{"compound": "α-cristobalite SiO2(101) with 4.9 single silanols per nm²", "system": "band of the antisymmetric C-H stretch of CH3 bonded to N (the lower in wavenumber of 2 such; 6 modes per cell) at the reacting site after the step O-Mo(NMe2)3* → O-MoH(NMe2)2* + MeN=CH2 (earlier: Mo(NMe2)4 binds at O-H and loses NMe2 as HNMe2), 1.6 nm² cell", "method": "GGA-PBEsol", "remark": "not checked against measurements; the product may have lower forms", "I_IR per cell (E ⊥ surface) [km/mol]": 73}